Computed values

## gold [Fm-3m, #225], suspended (111)-oriented film, 1.19 nm in thickness,, 5 atomic planes, ordered array of 6.8 N adatoms per nm² on the upper surface
PBEsol on rescaled r²SCAN geometries results
remark: this method missed its lab check on elements' work functions
mean work function φ (upper and lower surfaces): 5.66 eV

## initially clean Ir(100) after adsorption of 3.4 F atoms per nm², cell area 1.18 nm²
RPBE//r²SCAN+rVV10 results
remark: r2SCAN+rVV10 missed its lab check on level shifts
electron work function: 5.69 eV
work function change relative to the unmodified surface: 0.29 eV